Computed values

Q: What does HSE06 give for the point defect Ni_Co in AuCoO2 (#194) (1 in 8) (remark: doubtful)?
A: The calculated width of the largest electronic gap close to EF is 0.738 eV.

Task: estimate the HSE06 result for the neutral point defect Va_O (next to 1 Si) in SnGeSi2O8 (#81) (24-atom cell).
Answer: calculated width of the largest electronic gap close to EF 5.211 eV and calculated energy gap between occupied and unoccupied states 5.211 eV

Q: What does HSE06 give for Cd substituting for Sb in Ag5SbS4 (Cmc21) (1 in 4)?
A: The calculated width of the largest electronic gap close to EF is 1.351 eV.
Experimentally, undoped Ag5SbS4 (stephanite, Cmc21) has a band gap of 1.6 eV.

Q: What does LDA give for Al5P4Sb (#82)?
A: The calculated width of the largest electronic gap close to EF is 1.353 eV and the calculated energy gap between occupied and unoccupied states is 1.353 eV.